YAl3C3 [No. 160] by r²SCAN+rVV10 -> formation enthalpy -0.4 eV/atom
SrSb3 [No. 225] by DFT-PBEsol -> formation enthalpy -0.2 eV/atom
PdPt2In2Sn [No. 65] by r²SCAN+rVV10 -> formation enthalpy -0.5 eV/atom
ThCoH6 [No. 166] by DFT-r2SCAN -> formation enthalpy -0.4 eV/atom
KCuP3 [Cmmm] by DFT-r2SCAN -> formation enthalpy -0.2 eV/atom
YSe [P63/mmc] by DFT-r2SCAN -> formation enthalpy -2.0 eV/atom
LuGa5 [No. 65] by DFT-r2SCAN -> formation enthalpy -0.2 eV/atom
BiSn2Te2 [No. 139] by DFT-r2SCAN -> formation enthalpy -0.2 eV/atom
HfTiC2 [No. 166] by DFT-PBE -> formation enthalpy -0.8 eV/atom
Rb2Hg3Sn2F12 [No. 12] by r²SCAN+rVV10 -> formation enthalpy -2.5 eV/atom
ScSbO4 [Cmmm] by DFT-r2SCAN -> formation enthalpy -2.6 eV/atom
CeOsPN [P4/nmm] by DFT-r2SCAN -> formation enthalpy -1.2 eV/atom
thortveitite-type Ca2As2O7 [C2/m] by DFT-r2SCAN -> formation enthalpy -2.3 eV/atom
yttrium niobate [No. 141] by DFT-r2SCAN -> formation enthalpy -3.3 eV/atom
LiYCu2O4 [P4/mmm] by DFT-r2SCAN -> formation enthalpy -1.9 eV/atom
Rb4MgZnO4 [I222] by DFT-r2SCAN -> formation enthalpy -1.6 eV/atom
CaAu4Zn2 [No. 139] by DFT-r2SCAN -> formation enthalpy -0.5 eV/atom
Cu2GaAlS4 [No. 82] by DFT-r2SCAN -> formation enthalpy -0.8 eV/atom
Ca2NI [No. 166] by r²SCAN+rVV10 -> formation enthalpy -1.4 eV/atom
Ta2Mo [P-3m1] by DFT-r2SCAN -> formation enthalpy -0.1 eV/atom
SrAuTeF [No. 129] by r²SCAN+rVV10 -> formation enthalpy -2.0 eV/atom
Mg3Sc2Ge3O12 [Ia-3d] by DFT-r2SCAN -> formation enthalpy -2.6 eV/atom
ZnPtUO6 [No. 149] by DFT-HSE06 -> formation enthalpy -1.9 eV/atom
Cs2BrClF8 [No. 71] by DFT-r2SCAN -> formation enthalpy -1.7 eV/atom
potassium hexaiodoplatinate(IV) [No. 225] by DFT-r2SCAN -> formation enthalpy -0.9 eV/atom
ZnAlSbS [No. 160] by r²SCAN+rVV10 -> formation enthalpy -0.5 eV/atom
Ba2UO4Se2 [No. 12] by DFT-r2SCAN -> formation enthalpy -2.7 eV/atom
CaTi3S6 [No. 162] by DFT-r2SCAN -> formation enthalpy -1.8 eV/atom
Nd3Gd(BO3)4 [P1] by DFT-r2SCAN -> formation enthalpy -3.3 eV/atom
Eu2SnCl6 [P-62m] by r²SCAN+rVV10 -> formation enthalpy -2.3 eV/atom
β-As2Te3 [R-3m] by r²SCAN+D4 -> formation enthalpy 0.0 eV/atom; vs lab value: As2Te3 (C2/m): formation enthalpy -9 kcal/mol (298 K)
BaSrPt2C6 [No. 183] by DFT-r2SCAN -> formation enthalpy -0.4 eV/atom